crystal, space group, case, theory, remark, result
pristine GaN(10-10), -, "ordered monolayer of the carboxylic acid C13H26O2 (R-COOH → RCOO* + H*, R = dodecyl, H* on a surface anion), grafting density 2.43 molecules/nm², 2 per simulation cell", rev-vdW-DF2, this kind of calculation missed its lab check; such tilts were far too large, mean tilt of the tails from the surface normal 66.5 degrees
one excess La atom in amorphous Si-rich silicon nitride (SiN) hydrogenated to 13 at.% H, -, "net charge +3, Fermi energy at midgap, cell average over ground-state sites", r2SCAN+rVV10 on r2SCAN geometries, not checked against measurements; the glass is a bond-switching model, solution energy (against bulk La) 0.44 eV; solution energy (against a free La atom) -3.77 eV
gas-phase ligand-exchange TS for BH2CH3 + SiH4 → BH3 + SiH3CH3, -, S = 0 pathway, ωB97X-D3(BJ), -, B-C distance (breaking bond) 1.85 Å; B-C Mayer bond order (breaking bond) 0.54; Si-H distance (breaking bond) 1.88 Å; Si-H Mayer bond order (breaking bond) 0.27; B-H distance (forming bond) 1.22 Å; B-H Mayer bond order (forming bond) 0.67
tetragonal rutile O2Sn, -, "N replacing O next to F replacing O, charge 0, C2v symmetry, local vibrational mode: the highest of 3", RPBE at r2SCAN's lattice, "its lab check passed, but had no case like this; may lie within the host's longitudinal optical band", harmonic wavenumber 811 cm-1
Al2O3 on In3GaZn2O8 (both amorphous), -, "O vacancy with added S (charge +6; 1.1 Å into the amorphous In3GaZn2O8 from the interface; nearest its centre are S at 0.0 Å, O at 1.5 Å and O at 1.5 Å) in a stack", PBEsol on HSE06 geometries, atoms' shifts narrowly missed their lab check; one small model of the interface; includes a wider rearrangement of the stack; an unsure alignment; atoms move off their sites; the passivant doesn't stay bonded at the defect, "initial-state O 1s binding-energy shift caused by the defect (one atom 1.5 Å from the defect's centre, the lower in value of 2 sorts there) 2.91 eV; initial-state O 1s binding-energy shift caused by the defect (one atom 1.5 Å from the defect's centre, the higher in value of 2 sorts there) 3.86 eV; initial-state O 1s binding-energy shift caused by the defect (one atom 1.6 Å from the defect's centre) 4.52 eV; initial-state Al 2p binding-energy shift caused by the defect (one atom 2.8 Å from the defect's centre) 1.68 eV; initial-state Al 2p binding-energy shift caused by the defect (one atom 2.9 Å from the defect's centre) 1.83 eV; initial-state Zn 2p binding-energy shift caused by the defect (one atom 3.0 Å from the defect's centre) 1.60 eV"
theta-Al2O3, C2/m, "N on O's site next to a vacancy of Al, charge +4, at a 3-fold site of O, Cs symmetry, local vibrational mode: the 3rd highest of 3, mostly of atoms other than the defect's N", RPBE at r2SCAN's lattice, "its lab check passed, but had no case like this; the structure may be metastable in r2SCAN", "harmonic wavenumber (100-site cell, one k-point) 1051 cm-1"
"(10-10) surface of ruthenium, initially bare, with 8.7 oxygen atoms added per square nanometer", -, "recoil ejection of O from the surface, single recoil event of 6.022 eV, outermost O knocked outward at 0° to the surface normal, 3 O-Ru bonds to the substrate, 0.92 nm² supercell at 0 K", r2SCAN molecular dynamics, -, greatest force pulling the O back 4.67 eV/Å; rise of the O at the greatest force 0.71 Å; angle of its flight from the normal (as the O comes clear) 49 degrees; kinetic energy of its lateral motion (as the O comes clear) 0.36 eV; kinetic energy of the slab (as the O comes clear) 0.10 eV; largest displacement in the slab (as the O comes clear) 0.14 Å
tetragonal IrO2, "P42/mnm, No. 136", "Co diffusing by the vacancy mechanism, Ir-site substitutional–vacancy pair, vacancy also on the Ir site", PBEsol on r2SCAN geometries, not checked against measurements; a lower path may be missing; activation energies built on it missed their lab check, migration barrier (along [1-10]) 4.18 eV; upper bound on the migration barrier (in all three dimensions) 4.18 eV; top of the highest hop in which the guest moves (above the lowest guest-vacancy pair) 2.14 eV
gas-phase ligand-exchange TS for TaHBr4 + SiH4 → TaH2Br3 + SiH3Br, -, S = 0 pathway, ωB97X-D3(BJ), -, Si-Br distance (forming bond) 2.47 Å; Si-Br Mayer bond order (forming bond) 0.67
rearranged form of amorphous SiO2 with F, -, "one impact of a neutral 25 eV F atom, incident along the normal, on a line that passes 0.56 Å from F 1.4 Å below the top and 0.92 Å from Si 2.3 Å below the top, slab at 0 K, at the moment of the greatest force on the projectile", r2SCAN molecular dynamics, "one trajectory, not a mean; a learned potential made the glass", force on the projectile 45.6 eV/Å; distance from the projectile to the nearest F atom 1.20 Å; kinetic energy of the projectile 9.11 eV
"(Sr, Sn)-codoped w-GaN with Sr on 16.7% and Sn on 16.7% of cation sites", -, "fully relaxed, single Ga32Sr8Sn8N48 SQS", r2SCAN+rVV10, -, effective coordination number of N 3.4; mean bond length of N 1.992 Å
zincblende AsGa, -, "Te replacing As next to an As-on-Ga antisite, charge 0, spin 1/2, about C3v symmetry, nucleus: Ga with 4 As at 2.45 to 2.46 Å, 8.11 Å from the atom with the most spin, mean of 6 alike", PBEsol on HSE06 geometries, the isotropic part lacks core polarization, isotropic ⁶⁹Ga hyperfine coupling a 75.6 MHz; axial ⁶⁹Ga hyperfine coupling b (A∥ = a + 2b) 0.96 MHz
wurtzite ZnO, P63mc, "N on O's site next to S on O's site, in its lowest form at each charge", hybrid DFT (HSE06), not checked against measurements, "lowest principal value of the elastic dipole (positive if it expands the crystal) (charge -1, Fermi level at the valence band top) 11.1 eV; middle principal value of the elastic dipole (positive if it expands the crystal) (charge -1, Fermi level at the valence band top) 12.1 eV; highest principal value of the elastic dipole (positive if it expands the crystal) (charge -1, Fermi level at the valence band top) 12.3 eV"
TaI5* → TaI4* + I* step on TaSi2(10-12) with Si termination and 6.5 I per nm² preadsorbed, -, periodic surface cell of 1.53 square nanometres, harmonic transition-state theory on rev-vdW-DF2, "this method missed its lab check on clean surfaces' barriers; the surface itself rearranges; the search may have missed a lower arrangement of the layer; the barrier may be too low, as DFT didn't follow the whole path; may be too fast, as any rise to the separated fragments isn't counted", "log10 of the reaction probability per collision from the gas (300 °C, if the layer doesn't block it) -9.7"
Si–C bond cleavage by aqueous NH2O⁻ in the low-k organosilicate cluster model Si(OH)2F-CH3, -, "associative alternative to the lowest reaction path identified, at 1 M etchant with 3 more explicit waters", ωB97M-V/C-PCM//B3LYP-D4, this method missed its lab check, Gibbs energy barrier at 25 °C (largest rise from the reactants or any minimum reached first) 157.9 kJ/mol
adsorbed CH3CH2CH3 on Rh(100), -, -, rev-vdW-DF2, -, zero-point energy change on adsorption -0.04 eV; net Bader charge on the adsorbate 0.00 e; work function change on adsorption (one adsorbate per 1.16 nm²) -0.44 eV; highest harmonic wavenumber of the adsorbate 3005 cm-1
amorphous Ga-Zn oxide (Ga:Zn = 1:2), -, "H atom (neighbours Ga at 1.70 Å (which has 3 O), Zn at 1.74 Å (2 O); nearest O at 2.56 and 2.90 Å) at an O vacancy holding one H (charge 0; as H on metal; the missing O was bonded to 2 Ga and 1 Zn; nearest metals Zn at 1.6 Å, Ga at 1.9 Å, Ga at 2.1 Å, Zn at 3.1 Å and Zn at 3.5 Å)", DFT (r2SCAN), not checked against measurements; a learned potential made the glass; this form is never the stable one in HSE06, isotropic ¹H hyperfine coupling 107 MHz; principal ¹H hyperfine value (smallest in size) 102 MHz; principal ¹H hyperfine value (middle in size) 104 MHz; principal ¹H hyperfine value (largest in size) 114 MHz
regular O atom (as a self-trapping site) near the interface of amorphous Al2O3 on amorphous InGaZn4O7, -, "3.0 Å into the amorphous Al2O3 from interface 1, at a site bonded to 2 Al, Fermi level at the VBM of amorphous InGaZn4O7", hybrid DFT (HSE06), one site in one model; not checked against measurements, formation energy from the neutral site as built (charge +1) -0.10 eV; formation energy from the neutral site as built (charge 0) 0.00 eV
GaSb-I, -, Bi replacing Ga, DD-RSH-CAM, a charge may not be stable, highest stable charge 2 e
AuAl2, Fm-3m, "S trapped at a vacancy of Al, S next to 4 Au and 6 Al, including the vacancy's formation, S taken from S2 gas, removed Al referred to the pure element", r2SCAN+rVV10 on rescaled r2SCAN geometries, not checked against measurements, solution energy (without zero-point energy) 0.84 eV; solution energy (with zero-point energy from r2SCAN) 0.85 eV
gas-phase abstraction reaction of Al(CH3)3 with NH2 to give Al(CH2)(CH3)2 and NH3, -, -, PW6B95-D3(BJ)//ωB97X-D3(BJ), -, reaction enthalpy at 298 K -35.2 kJ/mol
sinoite (N2OSi2), -, "C replacing N next to C replacing N, charge 0, spin 1, about C1 symmetry, nucleus: Si with 1 O at 1.63 Å, 2 N at 1.72 to 1.73 Å and 1 C at 1.81 Å, 1.81 Å from the atom with the most spin", DD-PBE0 on HSE06 geometries, the isotropic part lacks core polarization, isotropic ²⁹Si hyperfine coupling a 17.8 MHz; axial ²⁹Si hyperfine coupling b (A∥ = a + 2b) 0.62 MHz
"Se-substituted cubic BN (F-43m) ([Se] = 5.3×10²¹ cm⁻³, 6.25% of N sites)", -, "neutral dopants arranged periodically, fixed undoped r2SCAN cell, without spin-orbit interaction", LAK on r2SCAN geometries, not checked against measurements, number of free electrons per dopant 1
adsorbed Pb monomer on fully F-capped Si(111) (one F per topmost Si), -, -, r2SCAN+rVV10, "the adatom is metastable, as it's lower once it enters or rearranges the surface; an idealized termination", distance to the nearest F atom (at its lowest site) 2.51 Å; height above the clean surface's outermost atom (at its lowest site) 0.97 Å; magnitude of its Hirshfeld spin moment (at its lowest site) 0.00 μB
the gas-phase ion-pair formation e⁻ + SnMe(NMe2)3 → SnMe(NMe2)2⁻ + NMe2⁺ (rearranged) + e⁻, -, -, r2SCAN-D4//ωB97X-D3(BJ), not checked against measurements, thermochemical threshold energy at 0 K 6.27 eV
diffusion of the pair of substitutional Ru and a vacancy on Al sites along the Σ3 (112)[1-10] symmetric tilt grain boundary in CsCl-type IrAl, -, -, RPBE, "not checked against measurements; the defect's lowest form includes an antisite, and might come apart; a path might leave an antisite behind; not relaxed in its magnetic state; may depend on the cell's width", "migration barrier (along [11-1]) 3.21 eV; migration barrier in the easiest direction minus the bulk's -1.06 eV; migration barrier in the easiest direction minus the bulk's, plus the segregation energy -1.56 eV"
near-interface oxygen vacancy in a-La2O3/a-SiO2, -, "1.5 Å from interface 2 in a-SiO2, coordinated by 1 La and 2 Si", hybrid DFT (HSE06), one site in one model, "net spin moment (charge state 0) 0.00 μB; shortest distance across the vacancy, Si-La (charge state 0) 2.98 Å"
gaseous Mo(PMe3), -, name: (trimethylphosphine)molybdenum, ωB97M-V//ωB97X-D3(BJ), a ground state's spin is unsure, change in the anion's energy on relaxing from the neutral's geometry (the anion is in loosely held pieces) -0.25 eV
amorphous Ga-Zn oxide (Ga:Zn = 1:5), -, "O atom (bonded to 1 Ga and 3 Zn; 3.15 Å from the defect) at interstitial H (charge +1; as a hydroxyl; nearest metals Zn at 2.4 Å, Zn at 2.5 Å, Zn at 2.5 Å, Zn at 2.6 Å and Zn at 2.8 Å)", HSE06 on r2SCAN geometries, such values missed their lab check; a learned potential made the glass; includes a lasting rearrangement of the glass, quadrupole coupling C_Q of ¹⁷O 3.87 MHz
the reaction CH3CH(CH3)OH* → CH3CH(CH3)O* + H* on Mo(110) precovered with 10.7 O per nm², -, 1.12 nm² cell, harmonic transition-state theory on rev-vdW-DF2, "this method missed its lab check on clean surfaces' barriers; the layer has a lower arrangement that the search missed; any barrier to entering the layer is left out; may be too fast, as any rise to the separated fragments isn't counted", "log10 of the reaction probability per collision from the gas (300 °C, if the layer doesn't block it) 0.0"
hexagonal NV, "P-6m2, No. 187", diffusion of interstitial Na, optB86b-vdW on r2SCAN geometries, not checked against measurements; a structure wasn't relaxed in its final electronic state, migration barrier (along [001]) 0.45 eV; migration barrier (in all three dimensions) 1.10 eV; solution energy at the highest saddle (against bulk Na) 11.95 eV
first transition state in the aqueous oxidation of the Si-H bond of Si(OH)3-H by H2O2 with HCl, -, "3 further explicit waters, etchant at 1 mol/L, its parts already together, multistep oxidation; at this point: Si-O forms and 2 H transfers", ωB97M-V/SMD//B3LYP-D4, -, Si-H Wiberg bond order (bond to the leaving group) 0.84; intrinsic atomic orbital charge on the central Si 1.63 e; intrinsic atomic orbital charge on the leaving H -0.22 e; Si-O Wiberg bond order (forming bond) 0.45